Calculated properties

[RPBE//rev-vdW-DF2] reaction Mo(s) + MoI4(g) → 2 MoI2(s) (remark: this method missed its lab check, putting depositions too far uphill): reaction energy (electronic) = -1.06 eV, free energy of reaction, ΔG_r, at 200 °C and a partial pressure of 1 bar for each gas = 0.14 eV, free energy of reaction, ΔG_r, at 300 °C and a partial pressure of 1 bar for each gas = 0.38 eV, free energy of reaction, ΔG_r, at 400 °C and a partial pressure of 1 bar for each gas = 0.61 eV
[transition-state theory on r2SCAN+rVV10] amorphous Si3N4 with 4.3 NH2 and 4.3 NH per nm², reaction NH2* + EtSH → SEt* + NH3 (EtSH = ethanethiol), 1.16 nm² cell, gas at 10 Pa (remark: not checked against measurements; its edge-sharing tetrahedra may be unusually reactive; one patch of a glass that a learned potential made; the slab has a lower form): activation energy from the local Arrhenius slope for gaseous product desorption at 250 °C = 0.41 eV, log₁₀ of the Arrhenius prefactor for desorption of the gaseous reaction product, in s⁻¹, at 250 °C = 14.8, log10[k_des(product) (s⁻¹)] at 250 °C = 10.9
[DFT-PBEsol] NaCl-type AlN with 12.5% Ca and 12.5% Zr substitution on the cation sublattice, no applied stress, one SQS realization with cell contents Al36Ca6Zr6N48 (remark: the same calculation in r2SCAN+rVV10 missed its lab check): energy relative to the wurtzite phase = 163.9 meV per formula unit
[r2SCAN+rVV10] clean monoclinic WO3(001), reaction MoO2Cl2 → MoO2Cl* + Cl* (dissociative adsorption), lateral cell area of 1.08 nm²: zero-point vibrational energy (ZPVE) correction to the barrier height, measured from the adsorbed state = 0.00 eV, ZPE correction to the transition state energy, referenced to the separated reactants = 0.04 eV, ZPE(adsorbed state before reaction) − ZPE(separated reactants) = 0.03 eV, zero-point vibrational contribution to the energy of reaction, with the separated reactants as the zero of energy and the product as the final state = 0.04 eV
[DFT (r2SCAN)] wurtzite Ga0.75Sc0.25N with 12.5% B on the cation sublattice, fully relaxed, single Ga30Sc12B6N48 SQS, single domain (remark: the same calculation in r2SCAN+rVV10 missed its lab check): piezoelectric strain coefficient d33 = 12.5 pm/V, piezoelectric strain coefficient d31 = -4.7 pm/V, piezoelectric strain coefficient d15 = -1.9 pm/V, film piezoelectric modulus d33,f under substrate clamping, along c = 8.08 pm/V
[r2SCAN+rVV10] gadolinium and silicon co-doped monoclinic Hf0.5Zr0.5O2 (P21/c) on 6.25% and 3.12% of cation sites respectively, with 1.56% of O sites vacant for charge compensation, no applied stress, one SQS realization with cell contents Zr15Hf14Gd2SiO63: effective coordination number of Gd = 6.5, mean bond length of gadolinium atoms = 2.283 Å, effective coordination number of Hf = 6.5, mean bond length of hafnium atoms = 2.120 Å, effective coordination number of Zr = 6.5, mean bond length of zirconium atoms = 2.133 Å
[transition-state theory on r2SCAN-D4//PBE0-D3(BJ)] gas-phase reaction SnEt4 + NH3 → SnEt3(NH2) + C2H6 (remark: not checked against measurements; the barrier from the reactants' complex may be much higher): log10 k_eff (s⁻¹) per molecule at 100 Pa co-reactant pressure and 200 °C = -14.1, log10 k_eff (s⁻¹) per molecule at 100 Pa co-reactant pressure and 300 °C = -11.1, log10 k_eff (s⁻¹) per molecule at 100 Pa co-reactant pressure and 400 °C = -9.0
[r2SCAN on HSE06 geometries] rutile titania, Mg at the Ti position (Mg_Ti), charge -1, spin 1/2, about Cs symmetry, nucleus: Ti with 6 O at 1.85 to 2.10 Å, 2.1 Å from the atom with the most spin (remark: this charge is never the stable one; in a test radical the isotropic part was over 25% off the all-electron value): A_iso(⁴⁷Ti) = 4.36 MHz, anisotropic HFCC b(⁴⁷Ti) in A∥ = A_iso + 2b = -0.25 MHz
[r2SCAN with semicore states] amorphous mixed oxide of indium, gallium and zinc in the atomic proportions 4:1:1, Ga atom (bonded to 4 O at 1.83 to 1.98 Å), pristine structure from quench run 4 (remark: such values missed their lab check; a learned potential made the glass): ⁷¹Ga QCC (C_Q) = -27.2 MHz
[scalar-relativistic MP2] fluorine–sulfur neutral-atom pair in isolation, lowest electronic state found, relative to the separated-atom limit (remark: not checked against measurements): V(r = 1.4 Å) = -2.868 eV
[r2SCAN+rVV10] CoCp2 adsorbed on Ge(100)-(2×1), with one H on each dimer atom, molecularly adsorbed at 0.78 per nm² (remark: the gap nearly closes, so it's sensitive to the cell and method): q_ads (Bader, net) = 0.10 e, change in vacuum level on adsorption = -0.55 eV, modulus of the adsorbate's Hirshfeld-projected spin magnetic moment = 0.85 Bohr magnetons
[r2SCAN molecular dynamics] Si(100)(2×1) with Cl–Si–Si–Cl dimers after replacement of Cl by F to a coverage of 6.8 × 10¹⁴ atoms/cm², recoil ejection of SiF from the surface, individual trajectory after a 8.553 eV surface-normal kick toward the vacuum on SiF as a whole, linked to the slab by 3 Si–Si bonds, its Si located 1.51 Å below the uppermost atom, 1.18 nm² cell at 0 K: E_kin,⊥(SiF) at t = 8.97 fs = 7.56 eV, E_kin,⊥(SiF) at t = 18.76 fs = 5.42 eV, E_kin,⊥(SiF) at t = 30.52 fs = 3.48 eV, E_kin,⊥(SiF) at t = 45.05 fs = 2.64 eV, E_kin,⊥(SiF) at t = 60.56 fs = 2.15 eV, E_kin,⊥(SiF) at t = 79.95 fs = 1.59 eV